Calculated properties

elementary step HCOOH* → CHOH* + O* on (CH3)3CN-covered Mo(321) with 3.0 preadsorbed (CH3)3CN per nm², surface cell area 1.67 nm² | rev-vdW-DF2 (remark: the layer has a lower arrangement that the search missed; counts from the reactant's rearranged layer; the search may have missed a lower arrangement of the layer) | TS O···C distance (bond cleavage) 1.80 Å | ν_imag of the transition state (magnitude, slab frozen) 473 cm^-1 | q_ads(TS), net Bader charge -1.27 e | ZPE difference between transition state and initial state -0.07 eV
amorphous indium-gallium oxide (1:5 In:Ga), O atom (bonded to 3 Ga at 1.89 to 1.94 Å), defect-free quenched configuration #4 | r2SCAN with semicore states (remark: such values missed their lab check; a learned potential made the glass) | ¹⁷O quadrupolar coupling constant C_Q 4.91 MHz
(001)-oriented polar orthorhombic Hf0.5Zr0.5O2 (space group Pca2_1) between short-circuited (110)-oriented molybdenum electrodes, N = 8 cation planes, ordered alloy, bcc Mo electrodes strained to the film, abrupt, single domain, P zero in cubic fluorite, top interface with a complete V outermost cation layer and 1/2 added O per outermost cation, P pointing toward the bottom interface | RPBE on r2SCAN+rVV10 geometries (remark: the same calculation in HSE06 missed its lab check; sensitive to spin) | φ_Bn at the interface where P points from the electrode into the film 1.97 eV | n-type Schottky barrier with polarisation pointing towards the interface 1.29 eV | hole Schottky barrier height with polarization pointing away from the interface 2.20 eV | Schottky barrier for holes Φ_Bp (P toward the contact) 2.88 eV
alpha-Al2O3 (R-3c), Zn on Al's site next to a vacancy of Al, charge -1, spin 3/2, about C1 symmetry, nucleus: Zn with 6 O at 1.93 to 2.18 Å, part of the defect, 4.69 Å from the atom with the most spin | PBEsol on HSE06 geometries (remark: the ground state is unsure; the isotropic part lacks core polarization) | a_iso(⁶⁷Zn) -7.84 MHz | axial hyperfine parameter b(⁶⁷Zn) (where A∥ = a + 2b) 3.19 MHz
amorphous gallium-zinc oxide (5:1 Ga:Zn), O atom (bonded to 3 Ga and 1 Zn; 3.95 Å from the defect) at an O vacancy with one H 2.9 Å away (charge -1; as H on metal; the missing O was bonded to 3 Ga; the metals nearest to the vacant site are Ga at 1.6 Å, Ga at 1.6 Å, Ga at 2.1 Å, Ga at 3.4 Å and Ga at 3.4 Å) | LAK on r2SCAN geometries (remark: such values missed their lab check; a learned potential made the glass; metals trap two of the electrons) | ¹⁷O quadrupolar coupling constant C_Q 3.39 MHz
rutile titanium dioxide (P4_2/mnm), yttrium incorporated on the titanium sublattice, charge 0, spin 1/2, about C1 symmetry, nucleus: O with 3 Ti at 1.94 to 2.00 Å, 2.76 Å from the atom with the most spin | r2SCAN on HSE06 geometries | local spin population from Voronoi analysis 0.026 electrons
Pb at the Cu(111)/TiN(111) coincidence interface with N-terminated TiN, interfacial solute density of one atom per 0.66 nm², 4:3 surface cells in coincidence at 30°, TiN side strained by -2.4% and -2.4% | r2SCAN (remark: this method missed its lab check; an idealized interface, with no sites tried inside the TiN) | Rice-Wang strengthening energy per solute atom (positive = strengthening, negative = embrittling), solute remaining on the Cu surface -2.50 eV | Δ(2γ_int), solute on the Cu fracture surface -0.60 J/m²
a-In–Ga–Zn–O with cation ratio In:Ga:Zn = 4:1:1, O atom (bonded to 1 In and 2 Ga; 3.31 Å from the defect) at interstitial H (charge +1; as a hydroxyl; nearest metals Zn at 2.3 Å, Ga at 2.5 Å, In at 2.6 Å, In at 3.4 Å and In at 3.4 Å) | LAK on r2SCAN geometries (remark: such values missed their lab check; a learned potential made the glass; includes a lasting rearrangement of the glass) | ¹⁷O quadrupolar coupling constant C_Q 3.94 MHz
CuAu-I ordered InGaAs2 (P-4m2), pair made of sulfur incorporated on the arsenic sublattice and an indium vacancy, In and Ga in alternate (001) planes (the real alloy is mostly random), charge -2, atom: S with 2 Ga at 2.39 Å and 1 In at 2.58 Å, part of the defect | HSE06 ΔSCF on r2SCAN geometries (remark: such values missed their lab check, which had only other elements; one k-point can split like atoms by about 0.3 eV) | ΔE_B(S 2p) relative to S_As (q = +1) -1.09 eV
Si(110) with an overlayer of SiO2, O atom (bonded to 1 B at 1.35 Å and 1 Si at 1.60 Å with an angle of 151°; bonded to the added B; 4.2 Å into the amorphous SiO2 from the interface) at a Si dangling bond (backed by three O) with B in place of the Si (charge 0; 4.1 Å into the amorphous SiO2 from the interface) in a stack | HSE06 (remark: one small model of the interface) | net charge on O from ground-state IAO population analysis -0.71 e
4H-silicon carbide, pair made of arsenic incorporated on the silicon sublattice and a silicon vacancy, charge-state-specific ground-state geometry | HSE06 (remark: the spin is unsure; not checked against measurements) | defect relaxation volume in charge state -1 at E_F = E_VBM 4.9 Å^3 | relaxation volume for q = -1, E_F at the CBM 4.5 Å^3 | biaxial strain coefficient of the formation energy ((001) plane, tensile strain positive) in charge state -1, Fermi energy at the valence-band maximum -82 meV/% | strain derivative of the defect formation energy for uniaxial stress along [100] (tensile strain positive), charge state -1, E_F at the VBM, minimum over defect orientations -39 meV/% | maximum strain derivative of the defect formation energy over orientations, uniaxial tension along [100], charge state -1, Fermi level at the VBM -24 meV/%
Ti(CH3)Cl3/Si2H6 thermal ALD of TiSi2 on Si/Ti-terminated C54-TiSi2(131) (a < b < c axes), doses: 10 Pa for 2 s then 100 Pa for 10 s, with 5 s purges | a mean-field microkinetic model on rev-vdW-DF2 (worse than guessing on published processes) (remark: this model missed its lab check; growth from the precursor alone may be false; the model has no sink for the precursor's carbon, so any that stays limits growth; saturation is unsure, as dense layers rebuild the surface; no growth of TiSi2, with solid C favoured; that may be false, as this functional puts deposition too far uphill) | net Si gain per ALD cycle at a substrate temperature of 100 °C 0.00 atoms/nm² | net Ti gain per ALD cycle at a substrate temperature of 100 °C 0.00 atoms/nm² | net Si gain per ALD cycle at a substrate temperature of 200 °C 0.00 atoms/nm² | net Ti gain per ALD cycle at a substrate temperature of 200 °C 0.00 atoms/nm² | net Si gain per ALD cycle at a substrate temperature of 300 °C 0.00 atoms/nm² | net Ti gain per ALD cycle at a substrate temperature of 300 °C 0.00 atoms/nm²
Se vacancy with added NH near the interface of amorphous HfO2 on monolayer WSe2, within 1L WSe2, 1.6 Å away from interface no. 1 | HISS (remark: one site in one model; shallow levels aren't counted; the passivant doesn't stay bonded at the defect) | q_stable at E_F = E_V(monolayer WSe2) 0.00 e | most stable charge state for E_F at the CBM of single-layer WSe2 -2 e
a-In–Ga–Zn–O with cation ratio In:Ga:Zn = 3:2:1, In atom (bonded to 5 O; 3.64 Å from the defect) at interstitial H (charge -1; as H on metal; nearest metals In at 1.8 Å, Ga at 2.5 Å, Zn at 2.7 Å, In at 3.0 Å and Ga at 3.1 Å) | HSE06 on r2SCAN geometries (remark: such values missed their lab check, which had only other elements; a learned potential made the glass; usually not the lowest form at this charge) | ¹¹⁵In NMR quadrupolar coupling parameter C_Q 205 MHz
reaction of H3PO4 with Si(OSiH3)(OH)2–OSiH3 (model compound for SiO2) that cleaves the Si–O linkage in aqueous solution, 6 added explicit waters, c(etchant) = 1 mol/L, along the associative path | PBE0-D3(BJ)/SMD//B3LYP-D4 (remark: this method missed its lab check) | relative Gibbs energy of the post-reaction complex (25 °C, separated reactants as zero) 30.5 kJ mol⁻¹
CH3C(O)2CHCO* dissociation into CH3C(CH)(O)O* and CO* on Ir(100) | rev-vdW-DF2 (remark: not checked against measurements) | reaction energy with each species adsorbed separately -0.51 eV
Ga2O3 in the amorphous phase, Ga atom (bonded to 5 O at 1.91 to 2.03 Å), defect-free quenched configuration #6 | r2SCAN with semicore states (remark: such values missed their lab check; a learned potential made the glass) | C_Q(⁷¹Ga) 17.6 MHz
ZnF2(110) with one added ZnF2 unit, ligand transfer F* + TiCl4 → Cl* + TiFCl3, which hands Cl to the added Zn atom (originally bonded to 5 F), 1.65 nm² cell | r2SCAN+rVV10 (remark: this method missed its lab check on barriers; a higher saddle may lie on the way; a lower path may exist; a more strongly bound state lies off this path; the product has a lower form; the saddle may be that of another motion) | overall barrier height with desorption, max(E_j − E_i) for state j after state i 1.58 eV
amorphous W50Si20N30 with one W atom replaced by Be, mean of the per-site values | RPBE on r2SCAN geometries (remark: not checked against measurements; a learned potential made the glass; some hops differ from the host atom's; only 1 site gave a value; sites were chosen for an easy hop of the host's atom) | E_b(solute–V_W), neighbouring pair, positive for attraction 0.10 eV | excess activation energy of vacancy-mediated hopping over W's own (hop barrier difference less vacancy binding) -1.62 eV
amorphous In-Ga oxide (In:Ga = 1:2), O atom (bonded to 3 Ga; 3.11 Å from the defect) at an O vacancy (charge 0; the missing O was bonded to 3 Ga; nearest metals Ga at 1.5 Å, Ga at 1.5 Å, Ga at 2.4 Å, Ga at 3.0 Å and Ga at 3.0 Å) | r2SCAN (remark: such values missed their lab check; a learned potential made the glass) | ¹⁷O quadrupolar coupling constant C_Q 6.62 MHz | EFG tensor asymmetry 0.18
Al2O3 on cation-terminated In0.5Ga0.5As(001), added F atom (bonded to 1 Ga at 1.79 Å; 0.5 Å into the amorphous Al2O3 from the interface) at a Ga dangling bond (backed by two As and one O) with added F (charge 0; 0.1 Å into the In0.5Ga0.5As from the interface) in a stack | HSE06 (remark: one small model of the interface; the alloy is an ordered stand-in) | net charge on F from ground-state IAO population analysis -0.55 e
amorphous indium-zinc oxide (1:2 In:Zn), O atom (bonded to 1 In and 3 Zn; 3.96 Å from the defect) at interstitial H (charge +1; as a hydroxyl; nearest metals Zn at 2.4 Å, Zn at 2.4 Å, Zn at 2.5 Å, Zn at 2.6 Å and In at 2.6 Å) | HSE06 on r2SCAN geometries (remark: such values missed their lab check; a learned potential made the glass) | ¹⁷O quadrupolar coupling constant C_Q -1.87 MHz
SiH2(GeH3)–OH + H3O⁺(aq) (Si–O acid hydrolysis, SiGe cluster model), 3 added explicit waters, c(etchant) = 1 mol/L, along the associative path | ωB97M-V/SMD//B3LYP-D4 (remark: this method missed its lab check; probably too high, as the hydronium must stay beside the bond) | ΔG‡ component at 25 °C from the electronic energy in vacuum -52.3 kJ mol⁻¹ | continuum solvation contribution to the Gibbs energy of activation at 25 °C 39.0 kJ mol⁻¹ | ZPE correction to the activation free energy at 25 °C 11.1 kJ mol⁻¹ | thermal correction to ΔH‡ at 25 °C (ZPE not included) 0.1 kJ mol⁻¹ | −TΔS contribution to ΔG‡ at 25 °C 50.2 kJ mol⁻¹
GaF3(01-12) carrying one additional GaF3 formula unit, reaction GaBr2* + F* + SiBr4(g) → GaBr3* + SiFBr3(g) at the added Ga atom (originally bonded to 6 F), 2.01 nm² surface cell | rev-vdW-DF2//r2SCAN+rVV10 (remark: not checked against measurements; a state may be metastable) | ΔE of ligand uptake -0.72 eV